Computed values

At the r2SCAN level, Ba3MgRhO6 (space group R-3c) shows a u_rms,∥c(O, 298 K) of 0.086 angstrom and a root-mean-square displacement of oxygen perpendicular to the c axis at 298 K of 0.090 angstrom.
At the r2SCAN+U level, monoclinic CaMn3O(PO4)3 (space group P2_1/m, #11) (at 300 K) shows a median group speed of heat-carrying modes in the direction of best heat conduction of 2.3 km/s and a median lifetime of heat-carrying phonons along the direction of highest thermal conductivity of 1.1 ps.